Calculated properties

AlTa₄Ge [I422, No. 97] by r²SCAN => a-axis length 6.283 angstrom, c-axis lattice parameter 5.120 angstrom, crystallographic density D_x 13.53 g/cm³, mean distance to the closest neighbouring atom 2.646 angstrom
CuTaTi [P4/nmm, No. 129], at p = 9 GPa by r²SCAN => a-axis length 3.152 angstrom, c-axis lattice parameter 8.878 angstrom, crystallographic density D_x 11.01 g/cm³, mean distance to the closest neighbouring atom 2.637 angstrom, distance from copper to the closest atom in its first coordination shell 2.547 angstrom, first-shell Cu bond distance (max.) 2.615 angstrom